crystal, system, functional, remark, result
CF3 adsorbate on non-crystalline SiO2 with an areal density of 4.1 OH groups per nm², "not dissociated, surface concentration 0.69E14 cm-2", r²SCAN+rVV10, "this method missed its lab check; one small patch, and a learned potential made the glass; the surface is metastable, as it has a lower form; at best metastable, as a reacted form is lower in r2SCAN+rVV10", adsorption energy (negative if bound) -0.36 eV
H2 adsorbed on Al-terminated θ-CuAl2(001) precovered with 8.2 CH3 per nm², 1.46 nm² cell, optB88-vdW//rev-vdW-DF2, the same calculation in rev-vdW-DF2 missed its lab check on clean surfaces, adsorption energy (negative if bound) -0.08 eV; change in adsorption energy from the clean surface (positive if weaker) -0.01 eV
"(2,4-dimethylpentadienyl)(ethylcyclopentadienyl)ruthenium adsorbed on bare α-MoO3(010)", "not dissociated, surface concentration 0.77E14 cm-2", RPBE-D3//r²SCAN+rVV10, "not checked against measurements; electrons probably enter the slab's conduction band, so it's sensitive to the cell and method", adsorption energy (negative if bound) -0.68 eV
O2/Pt(111), -, optB88-vdW//rev-vdW-DF2, the same calculation in rev-vdW-DF2 missed its lab check, adsorption energy (negative if bound) -0.85 eV; formation energy (against H2O(g) and H2(g)) 3.92 eV
"SiPh(OMe)3 adsorbed on TiN(111), with a full layer of O in the places of the next N, and H on one O in three", "coverage 0.62 per nm², intact", vdW-DF2, not checked against measurements; an idealized termination, adsorption energy (negative if bound) -1.19 eV
CH3I on Al-terminated gamma-TiAl(110), -, r²SCAN+rVV10//rev-vdW-DF2, the same calculation in rev-vdW-DF2 missed its lab check; the slab's lower magnetic state isn't used, "adsorption energy (negative if bound) -0.44 eV; formation energy (against CH4(g), HI(g) and H2(g)) 0.29 eV"
CoCp2 adsorbed on a free monolayer of h-BN, "coverage 0.74 per nm², intact", RPBE-D3//r²SCAN+rVV10, not checked against measurements, adsorption energy (negative if bound) -0.36 eV
CH3CHNC(CH3)NC(CH2)CH3 on Ni-terminated delta-Ni2Si(100) (axes b < a < c), -, RPBE//rev-vdW-DF2, the same calculation in rev-vdW-DF2 missed its lab check, "adsorption energy (negative if bound) -0.99 eV; formation energy (against CH4(g), NH3(g) and H2(g)) 8.90 eV"
"Al(NMe2)3 adsorbed on Ir(111), with a quarter layer of O in fcc hollows (2×2)", "not dissociated, surface concentration 0.98E14 cm-2", vdW-DF2, "not checked against measurements; counts from the monomer, though the vapour can be largely dimers", adsorption energy (negative if bound) -2.21 eV
"adsorbed InCl3 on the hydroxylated (-111) surface of monoclinic HfO2, with 2.3 terminal and 2.3 bridging OH groups per nm²", "not dissociated, surface concentration 0.76E14 cm-2", HSE06-D3//r²SCAN+rVV10, "not checked against measurements; counts from the monomer, though the vapour can be largely dimers", adsorption energy (negative if bound) -2.94 eV
CO2 adsorbed on the Mo/N-terminated (001) surface of β-Mo2N, -, optB88-vdW//rev-vdW-DF2, the same calculation in rev-vdW-DF2 missed its lab check, "adsorption energy (negative if bound) -1.94 eV; formation energy (against H2O(g), CH4(g) and H2(g)) -0.07 eV"
O2/Mo5Si3(110) (Si-terminated), -, optB88-vdW//rev-vdW-DF2, "the same calculation in rev-vdW-DF2 missed its lab check; some starts fell apart, so it may be short-lived", adsorption energy (negative if bound) -2.86 eV; formation energy (against H2O(g) and H2(g)) 1.91 eV
"trisilylamine adsorbed on Si(100)-(2×1), with one Cl on each dimer atom", "coverage 0.85 per nm², intact", RPBE-D3//r²SCAN+rVV10, not checked against measurements, adsorption energy (negative if bound) -0.33 eV
"AlCl3 adsorbed on amorphous Si3N4 (F: 4.3 nm⁻², NH: 4.3 nm⁻²)", "not dissociated, surface concentration 0.86E14 cm-2", r²SCAN+rVV10, "not checked against measurements; one small patch, and a learned potential made the glass; counts from the monomer, though the vapour can be largely dimers; the surface is metastable, as it has a lower form", adsorption energy (negative if bound) -1.75 eV
Cl-precovered Mo(110) (5.3 Cl per nm²) with adsorbed MoCl4, supercell area of 1.12 nm², rev-vdW-DF2, "this method missed its lab check on clean surfaces; the layer rearranges into a higher form than its reference, and a lower one may exist; it may split as it lands", adsorption energy (negative if bound) -4.21 eV
W(NtBu)2(NMe2)2 adsorbed on a free sheet of graphene, "not dissociated, surface concentration 0.77E14 cm-2", RPBE-D3//r²SCAN+rVV10, not checked against measurements, adsorption energy (negative if bound) -0.83 eV
N2O adsorbed on a (0001) ruthenium surface already carrying 1.9 ethylcyclopentadienyl ligands per square nanometer, supercell area of 1.59 nm², rev-vdW-DF2, this method missed its lab check on clean surfaces, adsorption energy (negative if bound) -1.59 eV
acetylacetone (enol) adsorbed on a free monolayer of WSe2, "not dissociated, surface concentration 0.66E14 cm-2", rev-vdW-DF2//r²SCAN+rVV10, not checked against measurements, adsorption energy (negative if bound) -0.47 eV
NH on clean CoSi2(111) with a Si-Co-Si trilayer termination, "not dissociated, surface concentration 0.91E14 cm-2", rev-vdW-DF2, not checked against measurements; a bond of the surface opens, adsorption energy (negative if bound) -4.81 eV
"CH3OH on Si-terminated RhSi(011) in the MnP structure, indexed with b < a < c", -, RPBE//rev-vdW-DF2, the same calculation in rev-vdW-DF2 missed its lab check, "adsorption energy (negative if bound) -0.32 eV; formation energy (against CH4(g), H2O(g) and H2(g)) 0.97 eV"
SiBr3CH3 adsorbed on Si-terminated TiSi(210) (axes b < c < a), -, optB88-vdW//rev-vdW-DF2, the same calculation in rev-vdW-DF2 missed its lab check, "adsorption energy (negative if bound) -0.87 eV; formation energy (against CH4(g), SiH4(g), HBr(g) and H2(g)) -3.19 eV"
"AlMe2(OiPr) adsorbed on Si0.5Ge0.5(100)-(2×1), with one Cl on each dimer atom", "not dissociated, surface concentration 0.82E14 cm-2", ωB97M-V//r²SCAN+rVV10, "not checked against measurements; one random arrangement of the alloy; counts from the monomer, though the vapour can be largely dimers; at best metastable, as a reacted form is lower in r2SCAN+rVV10", adsorption energy (negative if bound) -0.55 eV
NH3 adsorbed on amorphous Al2O3 with 7.2 F per nm², "coverage 0.90 per nm², intact", HSE06-D3//r²SCAN+rVV10, "not checked against measurements; one small patch, and a learned potential made the glass; the surface is metastable, as it has a lower form; a bond of the surface opens", adsorption energy (negative if bound) -1.72 eV
MeSH adsorbed on bare Co(0001), "not dissociated, surface concentration 1.19E14 cm-2", vdW-DF2, "the same calculation in r2SCAN+rVV10 missed its lab check; at best metastable, as a reacted form is lower in r2SCAN+rVV10", adsorption energy (negative if bound) -0.47 eV